Al4Sr in I4/mmm was studied in PBEsol, where its density of states within about 0.4 eV of the Fermi energy equals 0.295 states/eV per atom.
Within r2SCAN, Sn at the Al position (next to 8 Al and 4 Cu) in Al3Cu in C2/m (1 of 27 replaced) is found to have a density of states within about 0.4 eV of the Fermi energy of 0.323 states/eV per atom.